DFT results

crystal & space group & case & method & remark & defect formation energy [eV] \\
\hline
Ga6AlP6As & R3m & neutral Ga vacancy (site 4 of 6), 42-atom cell, from the pure elements & DFT (LDA) & doubtful: it includes the strain energy of another functional's geometry & 3.24 \\